Computed values

Within PBE+U, NaFeTiF6 (space group P321) is found to have an enthalpy of formation of -3.14 eV/atom.
Measurements on Li3PO4 (phase not stated) find a formation enthalpy of -2095.8 kJ/mol (298.15 K). Within PBE+rVV10L, tetragonal trilithium phosphate (space group I4/mmm) (remark: doubtful: it includes the strain energy of another functional's geometry) is found to have an enthalpy of formation of -1.98 eV/atom.